{"compound": "In3AlAs4", "space_group": "P-43m", "system": "Pt on In's site, an ordered alloy", "method": "HSE06", "minimum Pt–As interatomic distance in charge state +1 [angstrom]": 2.43, "off-center displacement of Pt (charge state +1) [angstrom]": 0.09}
{"compound": "I loss from adsorbed AlI₃ to give AlI₂* and I* on the Al/Co termination of CoAl(110) after preadsorption of 6.6 CO/nm²", "system": "lateral cell area: 0.91 nm²", "method": "RPBE//rev-vdW-DF2", "remark": "the saddle has no imaginary mode on a rigid slab; the layer rearranges into a higher form than its reference, and a lower one may exist; the reactant is unbound in this method, so this means little", "Ea from the adsorbed reactant [eV]": 1.20}